{"compound": "trigonal Rh₃P₃I₅F", "space_group": "P31m, No. 157", "method": "rVV10", "compression modulus [GPa]": 40}
{"compound": "monoclinic ZnAsS₃", "space_group": "C2/m, No. 12", "method": "MN15-L", "computed bandgap [eV]": 2.6}
{"compound": "tetragonal CaPdAuAg intermetallic", "space_group": "I4̄m2, No. 119", "method": "r2SCAN", "basal-plane ρλ [10⁻¹⁶ Ω m²]": 16.43, "ρ × λ parallel to the c axis [10⁻¹⁶ Ω m²]": 13.43}
{"compound": "GdGaO3", "space_group": "R-3c", "system": "on the lattice of GdAlO3", "method": "HSE06", "remark": "without LO-TO splitting", "ω_max(Γ) [cm⁻¹]": 841}
{"compound": "tetragonal CuNiZn₂ intermetallic", "space_group": "P4/mmm, No. 123", "method": "HSE06", "formation energy [eV per atom]": -0.2}
{"compound": "orthorhombic zinc scandium sulfide (Zn₃ScS₄)", "space_group": "Cmmm, No. 65", "method": "PBEsol", "V/N [Å³ per atom]": 17}
{"compound": "1T-VS2", "space_group": "P-3m1", "system": "+1.2% uniaxial strain along [11-20]", "method": "r2SCAN+D3(BJ)", "V/N [Å³ per atom]": 17}
{"compound": "BaAl2GaSi", "space_group": "I4mm", "method": "PBEsol", "remark": "without LO-TO splitting", "ω_max(Γ) [cm⁻¹]": 310}
{"compound": "rutile germanium oxide", "space_group": "P4₂/mnm, No. 136", "system": "+5.4% shear, axes [001] and [100]", "method": "PBEsol", "energy relative to the unstrained structure [meV atom⁻¹]": 12.12, "σ_shear [GPa]": 7.593}
{"compound": "tetragonal hafnium gallium antimonide (Hf₂GaSb₃)", "space_group": "P4̄m2, No. 115", "system": "at a pressure of 4.5 GPa", "method": "PET-MAD-S 1.6 (machine-learned potential)", "remark": "without LO-TO splitting", "ω_max(Γ) [cm⁻¹]": 202}
{"compound": "rhombohedral B₂PSb", "space_group": "R3m, No. 160", "system": "at a pressure of 8 GPa", "method": "r2SCAN", "relative change in volume ΔV/V0 [%]": -5.427}
{"compound": "orthorhombic Rb₂ZrClI₂Br₃", "space_group": "Fmm2, No. 42", "method": "mBEEF", "hole effective mass (harmonic mean over directions) [m0]": 1.120}
{"compound": "trigonal SrZrSeO₆", "space_group": "P312, No. 149", "method": "PBEsol", "compression modulus [GPa]": 99}
{"compound": "Y3AlN", "space_group": "Pm-3m", "method": "r2SCAN", "remark": "without LO-TO splitting", "ω_max(Γ) [cm⁻¹]": 426}
{"compound": "trigonal lanthanum nitride (La₂N)", "space_group": "P3̄m1, No. 164", "method": "r2SCAN", "formation energy [eV per atom]": -1.0}
{"compound": "monoclinic Fr₃HBrCl", "space_group": "C2/m, No. 12", "method": "r2SCAN+D3(BJ)-ATM", "remark": "doubtful: it includes the strain energy of another functional's geometry", "formation energy [eV per atom]": -1.5}
{"compound": "rhombohedral ordered Ba₀.₅Sr₀.₅Te", "space_group": "R3m, No. 160", "method": "LDA", "V/N [Å³ per atom]": 38}
{"compound": "monoclinic magnesium bismuth arsenide (Mg₂Bi₃As)", "space_group": "C2, No. 5", "system": "at the lattice parameters of Mg₂Sb₃As", "method": "HSE06", "mean nearest-neighbour distance [Å]": 2.701, "mean Bi-site bond distance (CN = 4) [Å]": 2.905}
{"compound": "triclinic Cd₂SnSiAsSb₃", "space_group": "P1, No. 1", "method": "r2SCAN", "remark": "doubtful: the gap is so narrow that the bands may be inverted", "hole effective mass (harmonic mean over directions) [m0]": 0.061}
{"compound": "tetragonal Co₂NiPt₂Cu intermetallic", "space_group": "I4/mmm, No. 139", "method": "PBEsol", "computed bandgap [eV]": 0.0}
{"compound": "orthorhombic Ba₆SiGeO₂", "space_group": "Imm2, No. 44", "system": "at a pressure of 2 GPa", "method": "r2SCAN", "remark": "without LO-TO splitting", "ω_max(Γ) [cm⁻¹]": 329}
{"compound": "InAl3P2SbAs", "space_group": "Cm", "method": "HSE06", "average distance d_avg from Sb to the 4 nearest atoms [Å]": 2.627, "average distance d_avg from As to the 4 nearest atoms [Å]": 2.516}
{"compound": "Ti2RuB2", "space_group": "P4/mbm", "method": "r2SCAN", "lattice constant a [Å]": 5.848, "cell length c [Å]": 3.181, "ρ [g/cm³]": 6.668, "mean nearest-neighbour distance [Å]": 2.136}
{"compound": "BaCu2AlS4", "space_group": "I-42m", "method": "PBEsol", "remark": "doubtful", "phonon-limited basal-plane resistivity at 300 K [micro-ohm cm]": 107.3, "c-axis electron-phonon resistivity at 300 K [micro-ohm cm]": 244.0, "λep": 0.672, "electron mean free path λ (300 K) [nm]": 2.781}